Simulation summary

With r2SCAN, we obtain for NbMn2 (space group Fd-3m) a niobium 4d occupation number per atom of 4.4, an occupied Nb 4d band center relative to the Fermi level of -1.89 eV, a manganese 3d occupation number per atom of 5.7 and an occupied Mn 3d band center relative to the Fermi level of -2.87 eV. With r2SCAN, we obtain for LaNi3Al9 (space group R32) a plasma energy of 3.10 eV, a root-mean-square Fermi velocity of 5.52 ×10⁵ m/s, a ρλ of 29.3 ×10⁻¹⁶ Ω m², a minimum plasma frequency of 2.93 eV, a maximum Drude plasma frequency of 3.18 eV and a resistivity × MFP along the best axis of 27.9 ×10⁻¹⁶ Ω m².